DFT results

Within DFT-r2SCAN, ZnO (hexagonal, P63mc) with 2.78% Be occupancy on the Zn site (1.2×10²¹ cm⁻³) (periodically repeated neutral dopants, lattice constants fixed at the undoped r2SCAN values, no SOC) (remark: the same calculation in HSE06 missed its lab check) is found to have a theoretical change in the band gap on doping (between the host-like band edges) of 0.057 eV.